Relaxed structures from a DFT study of these cases:
- an N vacancy with added H near the interface of Al2O3 on GaN(0001)
- an N vacancy near the interface of Al2O3 on GaN(0001)

They can include metastable forms and reference structures, such as a clean host or a free molecule. Learned potentials proposed many of the starting structures, and made any amorphous part.

A periodic cell (Al52Ga75H5N74O79, charge +4), relaxed in HSE06:
285
Lattice="11.4785 0 0 -0.4415 11.47 0 -0.3313 -0.3754 23.6772" pbc="T T T"
N 2.538 3.986 0.022
N 7.846 5.493 0.041
N 0.789 10.1 0.033
N 8.727 2.455 0.105
N 10.93 4.782 0.068
N 6.533 0.174 0.221
N 0.333 1.688 0.177
N 4.755 6.254 0.151
N 6.952 8.552 0.153
N 3.904 9.375 0.155
N 1.679 7.071 0.296
N 10.019 7.839 0.286
N 9.147 10.895 0.274
Ga 5.155 1.481 0.639
Ga 2.162 2.187 0.646
Ga 7.343 3.734 0.639
Ga 10.463 3.004 0.697
Ga 4.309 4.457 0.701
Ga 1.215 5.188 0.651
Ga 9.56 6.004 0.735
Ga 6.557 6.747 0.74
Ga 3.537 7.591 0.723
Ga 2.544 10.629 0.7
Ga 8.29 0.731 0.819
Ga 0.292 8.396 0.755
Ga 5.666 9.837 0.785
Ga 10.952 11.346 0.764
Ga 8.663 9.1 0.853
N 5.179 1.44 2.655
N 2.11 2.197 2.654
N 10.498 2.964 2.698
N 7.393 3.73 2.67
N 4.301 4.487 2.7
N 1.234 5.235 2.675
N 9.606 6.022 2.722
N 6.528 6.786 2.726
N 3.462 7.567 2.731
N 5.64 9.857 2.744
N 2.534 10.614 2.695
N 10.95 11.373 2.733
N 8.283 0.693 2.764
N 0.336 8.331 2.767
N 8.711 9.1 2.797
Ga 1.684 7.039 2.852
Ga 10.927 4.737 3.212
Ga 6.502 0.19 3.328
Ga 3.436 0.931 3.304
Ga 0.356 1.697 3.303
Ga 8.714 2.483 3.317
Ga 5.639 3.208 3.301
Ga 2.561 3.956 3.302
Ga 7.836 5.492 3.319
Ga 4.775 6.252 3.308
Ga 10.02 7.809 3.334
Ga 3.871 9.375 3.323
Ga 6.942 8.57 3.366
Ga 0.798 10.125 3.359
Ga 9.169 10.893 3.366
H -0.085 6.066 4.908
N 11.092 5.131 5.214
N 6.512 0.19 5.292
N 3.432 0.904 5.284
N 0.36 1.718 5.298
N 8.729 2.48 5.3
N 5.644 3.222 5.281
N 2.565 3.948 5.295
N 7.859 5.506 5.295
N 4.757 6.266 5.287
N 10.03 7.827 5.322
N 6.938 8.583 5.327
N 3.856 9.36 5.296
N 0.787 10.115 5.328
N 9.183 10.897 5.334
Ga 5.188 1.448 5.945
Ga 4.339 4.476 5.945
Ga 6.57 6.782 5.949
Ga 11.374 -0.061 5.995
Ga 8.256 0.666 5.959
Ga 2.145 2.124 5.988
Ga 7.391 3.737 5.958
Ga 9.525 6.08 6.033
Ga 8.67 9.135 5.973
Ga 5.658 9.909 5.955
Ga 2.552 10.625 5.996
Ga 10.413 2.684 6.072
Ga 3.802 7.666 6.067
Ga 0.041 8.608 6.14
Ga 1.209 4.817 6.201
N -0.071 -0.097 7.94
N 8.297 0.669 7.901
N 5.174 1.442 7.884
N 2.098 2.197 7.933
N 10.526 2.958 7.934
N 7.416 3.737 7.895
N 4.312 4.501 7.872
N 9.597 6.017 7.937
N 6.535 6.808 7.883
N 3.422 7.561 7.891
N 8.764 9.088 7.912
N 5.625 9.873 7.889
N 2.527 10.62 7.924
N 1.218 5.228 8.005
N 0.335 8.307 7.954
Ga 5.642 3.216 8.521
Ga 4.787 6.264 8.535
Ga 6.97 8.614 8.539
Ga 6.511 0.199 8.569
Ga 3.436 0.923 8.61
Ga 8.71 2.445 8.577
Ga 2.621 3.936 8.628
Ga 7.82 5.516 8.6
Ga 1.677 7.053 8.598
Ga 3.867 9.388 8.582
Ga 9.19 10.878 8.604
Ga 0.368 1.655 8.682
Ga 10.863 4.749 8.653
Ga 10.025 7.781 8.651
Ga 0.802 10.109 8.675
N 5.637 3.249 10.427
N 4.785 6.312 10.426
N 6.493 0.243 10.496
N 3.399 0.916 10.541
N 8.75 2.452 10.483
N 2.611 3.968 10.54
N 7.813 5.53 10.535
N 1.699 7.023 10.54
N 6.989 8.665 10.451
N 3.853 9.369 10.486
N 9.224 10.88 10.531
N 0.349 1.631 10.638
N 10.875 4.738 10.575
N 10.066 7.748 10.562
N 0.801 10.011 10.597
Ga 1.229 5.211 11.043
Ga 7.393 3.712 11.078
Ga 4.396 4.544 11.115
Ga 6.516 6.872 11.111
Ga 3.496 7.584 11.111
Ga 8.767 9.113 11.134
Ga 5.636 9.923 11.091
Ga 8.281 0.666 11.193
Ga 5.156 1.513 11.179
Ga 10.475 2.918 11.194
Ga 2.542 10.607 11.247
Ga 2.133 2.197 11.25
Ga 9.527 6.019 11.327
Ga 0.338 8.229 11.293
Ga -0.513 11.263 11.345
H 8.322 0.608 12.727
O 6.604 7.412 12.849
O 4.788 1.94 12.927
O 7.319 3.347 12.875
O 4.803 4.779 12.929
O 1.095 5.041 12.85
O 3.907 7.512 12.888
O 9.091 8.963 12.94
O 5.321 10.017 12.883
O 1.83 2.459 13.056
O 10.393 3.012 13.096
O -0.24 10.715 13.118
O 2.55 10.822 13.1
O 9.039 6.135 13.151
O 0.238 7.839 13.159
Al 8.157 7.682 13.709
Al 5.604 3.286 13.767
Al 0.507 3.606 13.822
Al 5.311 8.412 13.833
Al 8.712 2.907 13.924
Al 4.071 6.079 13.923
Al 0.86 6.387 13.974
Al 4.151 10.922 13.967
Al 10.577 9.209 14.116
Al 1.137 11.111 14.362
Al 2.837 2.38 14.54
O 2.471 6.181 14.745
O 8.671 1.324 14.754
O -0.266 5.229 14.842
Al 9.355 5.741 14.941
O 6.976 8.641 14.866
O 5.55 0.494 15.009
O 4.129 3.566 14.994
O 4.266 9.443 14.981
O 5.1 6.882 15.072
O 9.634 7.629 15.112
O 3.075 0.712 15.198
O 6.683 2.981 15.218
O 8.974 4.038 15.195
O 0.698 9.565 15.233
O 9.454 10.266 15.24
O 0.449 0.758 15.252
Al 10.167 0.524 15.405
O 1.369 3.135 15.358
Al 7.042 1.174 15.598
O 7.549 5.97 15.686
Al 7.971 9.659 15.953
Al 6.513 7.344 16.147
Al 7.456 4.242 16.289
Al 4.522 0.848 16.503
Al 2.484 6.521 16.48
Al -0.096 5.155 16.643
O 7.26 11.108 16.566
Al 0.638 2.032 16.668
Al 4.323 3.953 16.723
Al 4.1 9.185 16.67
O 10.332 1.571 16.82
O 0.765 6.672 16.754
O 2.653 8.221 16.859
Al 0.957 8.938 16.871
O 9.775 5.833 16.985
Al 9.587 7.61 17.045
O 7.959 8.298 17.102
O 6.154 1.457 17.206
O 3.797 2.359 17.273
O 5.898 4.53 17.348
O 3.188 5.203 17.416
O 5.339 8.071 17.369
O 10.737 8.888 17.445
O 0.134 3.677 17.542
O 3.997 10.769 17.476
O 8.488 3.847 17.782
Al 9.479 2.453 18.046
Al 7.12 0.36 18.079
O 1.511 1.448 18.172
O 1.528 9.814 18.453
Al 9.054 5.36 18.721
O 8.476 1.163 18.765
Al 3.267 2.303 18.954
O 9.676 7.181 19.028
Al 5.064 7.683 19.071
Al 10.291 9.353 19.099
Al 1.542 -0.038 19.177
Al 5.873 4.634 19.165
O 5.909 10.783 19.259
O -0.627 11.057 19.284
Al 0.314 3.455 19.378
O 2.152 3.673 19.446
Al 2.907 5.335 19.366
O 4.631 6.013 19.428
O 1.622 6.642 19.421
O 8.703 10.125 19.419
Al 4.098 10.651 19.362
O 10.528 2.221 19.476
O 3.738 8.812 19.473
O 3.383 0.586 19.599
O 10.664 4.93 19.575
Al 1.922 8.445 19.639
Al 9.863 0.515 19.685
O 4.805 3.265 19.654
O 7.504 5.205 19.705
Al -0.226 6.678 19.845
Al 7.117 9.682 19.868
O 6.488 8.095 19.953
O 0.085 8.518 20.092
O 1.577 -0.297 21.129
O 0.516 3.571 21.321
O 3.015 5.172 21.306
O 3.981 10.629 21.328
O 9.329 0.644 21.421
O 6.709 2.051 21.357
O 3.424 2.269 21.549
Al 5.23 2.925 21.503
O 5.789 4.748 21.543
O 2.017 8.624 21.475
Al 3.162 0.448 21.638
O 8.919 3.849 21.579
Al 7.574 5.122 21.613
O 10.796 6.346 21.596
O 7.234 9.752 21.647
O 8.005 6.907 21.738
Al 0.463 9.588 21.732
Al 2.239 3.627 21.759
Al 10.578 4.52 21.79
O 4.827 7.634 21.758
O 10.028 9.268 21.777
Al 8.325 2.127 21.879
Al 4.477 5.887 21.941
Al 6.622 8.065 21.871
Al 3.657 8.999 21.946
Al 9.606 7.536 22.119
Al 8.758 10.481 22.115
H -0.019 1.288 22.834
H 6.237 -0.228 22.878
H 1.342 6.753 22.951
N 3.089 0.507 23.642
N 5.258 2.857 23.661

A periodic cell (Al52Ga75H5N74O79, charge +4), relaxed in HSE06:
285
Lattice="11.4785 0 0 -0.4415 11.47 0 -0.3313 -0.3754 23.6772" pbc="T T T"
N 2.544 3.984 0.032
N 7.854 5.483 0.036
N 0.802 10.101 0.022
N 8.736 2.45 0.106
N 10.946 4.764 0.051
N 6.541 0.169 0.225
N 0.342 1.681 0.174
N 4.77 6.249 0.152
N 6.966 8.548 0.159
N 3.915 9.37 0.158
N 1.7 7.051 0.283
N 10.038 7.822 0.3
N 9.155 10.886 0.277
Ga 5.161 1.479 0.639
Ga 2.167 2.183 0.65
Ga 7.349 3.725 0.639
Ga 10.474 2.997 0.711
Ga 4.317 4.454 0.703
Ga 1.212 5.175 0.673
Ga 9.577 5.963 0.722
Ga 6.572 6.741 0.74
Ga 3.549 7.583 0.722
Ga 0.331 8.386 0.72
Ga 2.554 10.629 0.696
Ga 8.299 0.728 0.821
Ga 5.677 9.833 0.788
Ga 10.961 11.342 0.76
Ga 8.678 9.092 0.852
N 5.184 1.437 2.655
N 2.115 2.195 2.653
N 10.507 2.957 2.691
N 7.395 3.723 2.666
N 4.309 4.49 2.699
N 1.229 5.229 2.702
N 9.625 5.969 2.7
N 6.547 6.788 2.732
N 3.48 7.562 2.732
N 0.387 8.333 2.724
N 2.542 10.614 2.693
N 10.953 11.365 2.729
N 8.291 0.682 2.767
N 8.752 9.07 2.814
N 5.656 9.853 2.753
Ga 1.706 7.02 2.865
Ga 10.1 7.746 3.183
Ga 6.508 0.193 3.331
Ga 3.438 0.933 3.305
Ga 0.358 1.693 3.314
Ga 8.726 2.482 3.321
Ga 5.643 3.207 3.3
Ga 2.568 3.954 3.307
Ga 10.94 4.716 3.326
Ga 7.849 5.482 3.316
Ga 4.793 6.25 3.311
Ga 3.876 9.372 3.314
Ga 0.802 10.125 3.348
Ga 6.965 8.571 3.361
Ga 9.179 10.881 3.358
N 10.143 7.635 5.216
H 9.19 7.992 5.161
N 6.51 0.202 5.298
N 3.421 0.908 5.283
N 0.355 1.707 5.296
N 8.727 2.501 5.296
N 5.632 3.23 5.278
N 2.559 3.976 5.292
N 10.959 4.711 5.307
N 7.871 5.519 5.292
N 4.781 6.281 5.29
N 6.945 8.609 5.344
N 3.832 9.361 5.291
N 0.753 10.114 5.318
N 9.173 10.94 5.338
Ga 5.172 1.461 5.944
Ga 7.384 3.744 5.945
Ga 4.329 4.488 5.939
Ga 11.367 -0.006 6.01
Ga 8.248 0.768 5.959
Ga 2.124 2.143 5.973
Ga 10.472 2.908 5.98
Ga 9.618 5.899 6.002
Ga 6.593 6.783 5.966
Ga 5.593 9.938 5.954
Ga 2.521 10.632 5.991
Ga 1.145 4.853 6.132
Ga 3.8 7.663 6.065
Ga -0.018 8.645 6.14
Ga 8.416 9.455 6.178
N -0.085 -0.095 7.949
N 8.284 0.668 7.905
N 5.162 1.446 7.883
N 2.088 2.203 7.923
N 10.512 2.951 7.929
N 7.407 3.741 7.888
N 4.307 4.508 7.866
N 9.596 6.012 7.919
N 6.53 6.816 7.894
N 3.411 7.568 7.887
N 0.304 8.313 7.935
N 5.612 9.877 7.89
N 2.509 10.623 7.919
N 1.204 5.246 7.962
N 8.741 9.114 7.977
Ga 5.635 3.223 8.518
Ga 4.775 6.265 8.535
Ga 6.498 0.211 8.574
Ga 3.418 0.934 8.602
Ga 8.723 2.457 8.563
Ga 2.599 3.953 8.595
Ga 10.862 4.73 8.643
Ga 7.821 5.514 8.593
Ga 1.66 7.049 8.578
Ga 10.017 7.759 8.647
Ga 6.925 8.605 8.584
Ga 3.845 9.394 8.582
Ga 0.345 1.678 8.664
Ga 0.785 10.115 8.676
Ga 9.194 10.927 8.66
N 5.625 3.253 10.425
N 4.774 6.318 10.425
N 6.476 0.248 10.499
N 3.386 0.921 10.535
N 8.737 2.455 10.479
N 2.596 3.977 10.516
N 7.804 5.535 10.531
N 1.685 7.031 10.524
N 6.971 8.67 10.478
N 3.839 9.375 10.485
N 0.337 1.635 10.631
N 10.866 4.744 10.572
N 10.049 7.754 10.555
N 0.786 10.014 10.596
N 9.209 10.895 10.567
Ga 1.218 5.217 11.033
Ga 7.384 3.715 11.073
Ga 4.38 4.547 11.106
Ga 6.502 6.865 11.124
Ga 3.482 7.588 11.107
Ga 8.756 9.117 11.146
Ga 5.617 9.934 11.103
Ga 8.258 0.684 11.209
Ga 5.137 1.521 11.18
Ga 2.118 2.207 11.23
Ga 10.466 2.922 11.188
Ga 2.528 10.613 11.244
Ga 9.52 6.019 11.325
Ga 0.326 8.231 11.287
Ga -0.516 11.276 11.356
H 8.277 0.625 12.741
O 1.098 5.043 12.842
O 4.773 1.945 12.932
O 7.315 3.352 12.873
O 4.796 4.782 12.921
O 6.595 7.407 12.86
O 3.9 7.516 12.884
O 9.084 8.959 12.946
O 5.307 10.024 12.892
O 1.832 2.463 13.04
O 10.392 3.014 13.092
O 9.036 6.135 13.149
O -0.245 10.713 13.122
O 2.54 10.819 13.096
O 0.233 7.837 13.151
Al 8.15 7.677 13.715
Al 5.604 3.291 13.765
Al 0.512 3.604 13.813
Al 5.301 8.418 13.839
Al 8.711 2.909 13.922
Al 4.068 6.082 13.918
Al 0.861 6.388 13.967
Al 4.135 10.934 13.978
Al 10.573 9.204 14.119
Al 1.135 11.103 14.36
Al 2.852 2.376 14.518
O 2.469 6.183 14.742
O 8.678 1.327 14.755
O -0.262 5.23 14.839
Al 9.359 5.741 14.939
O 6.972 8.643 14.869
O 5.559 0.495 15.011
O 4.134 3.569 14.99
O 4.257 9.448 14.986
O 5.093 6.885 15.073
O 9.635 7.629 15.112
O 3.091 0.705 15.183
O 6.687 2.981 15.215
O 8.975 4.04 15.192
O 0.698 9.556 15.231
O 9.455 10.266 15.241
O 0.457 0.751 15.255
O 1.38 3.127 15.345
Al 10.173 0.523 15.406
Al 7.05 1.176 15.599
O 7.549 5.972 15.681
Al 7.972 9.659 15.955
Al 6.511 7.343 16.147
Al 7.46 4.243 16.288
Al 4.533 0.85 16.504
Al 2.488 6.522 16.477
Al -0.091 5.158 16.641
O 7.266 11.109 16.568
Al 0.648 2.034 16.663
Al 4.327 3.954 16.719
Al 4.101 9.187 16.675
O 10.34 1.575 16.817
O 0.768 6.676 16.755
O 2.657 8.22 16.862
Al 0.959 8.93 16.87
O 9.778 5.831 16.982
Al 9.588 7.608 17.047
O 7.961 8.297 17.103
O 6.164 1.46 17.209
O 3.804 2.358 17.269
O 5.902 4.53 17.346
O 3.195 5.206 17.413
O 5.342 8.071 17.37
O 10.738 8.888 17.444
O 0.147 3.68 17.534
O 4.004 10.772 17.479
O 8.494 3.845 17.78
Al 9.484 2.451 18.045
Al 7.128 0.361 18.081
O 1.518 1.449 18.17
O 1.532 9.812 18.451
Al 9.062 5.356 18.72
O 8.485 1.16 18.767
Al 3.277 2.304 18.952
O 9.683 7.176 19.026
Al 5.071 7.681 19.072
Al 10.298 9.353 19.099
Al 1.55 -0.038 19.174
Al 5.88 4.632 19.165
O 5.918 10.782 19.261
O -0.62 11.057 19.282
Al 0.328 3.452 19.37
O 2.164 3.675 19.434
Al 2.913 5.335 19.365
O 4.637 6.012 19.429
O 1.629 6.642 19.422
O 8.711 10.123 19.425
Al 4.106 10.652 19.364
O 10.538 2.221 19.472
O 3.746 8.812 19.473
O 3.391 0.587 19.599
O 10.673 4.926 19.572
Al 1.929 8.445 19.637
Al 9.872 0.516 19.688
O 4.815 3.26 19.653
O 7.511 5.204 19.704
Al -0.22 6.676 19.845
Al 7.124 9.68 19.87
O 6.495 8.092 19.955
O 0.091 8.517 20.092
O 1.584 -0.297 21.124
O 0.531 3.565 21.312
O 3.021 5.17 21.309
O 3.988 10.628 21.329
O 9.339 0.639 21.423
O 6.718 2.047 21.358
O 3.431 2.27 21.549
Al 5.239 2.921 21.503
O 5.797 4.744 21.54
O 2.026 8.624 21.473
Al 3.168 0.449 21.637
O 8.927 3.844 21.575
Al 7.583 5.116 21.612
O 10.803 6.34 21.594
O 7.239 9.749 21.65
O 8.014 6.903 21.743
Al 0.472 9.588 21.726
Al 2.247 3.626 21.77
Al 10.59 4.509 21.781
O 4.836 7.632 21.762
O 10.034 9.258 21.785
Al 8.334 2.123 21.883
Al 4.487 5.884 21.941
Al 6.631 8.061 21.872
Al 3.666 8.998 21.947
Al 9.615 7.526 22.128
Al 8.765 10.475 22.115
H -0.01 1.284 22.831
H 6.245 -0.233 22.881
H 1.375 6.702 22.936
N 3.098 0.505 23.641
N 5.264 2.853 23.659
